DFT results

At the SOGGA level, a vanadium substitutional on Ti (site 2 of 2) in TiTaC₂ (space group P2/m) (1 in 6) shows a near-Fermi-level density of states (DOS, window half-width ≈ 0.4 eV) of 0.335 states/eV per atom.

According to HSE06, a neutral Sr-on-Rh antisite (site 3 of 3) in Sr₂YRh₄Sb₃ (space group P4̄m2) (30-atom cell) (remark: doubtful: the average over energy may be far from the value at the Fermi level itself, and can even change the other way) has a near-Fermi-level density of states (DOS, window half-width ≈ 0.4 eV) of 0.414 states/eV per atom.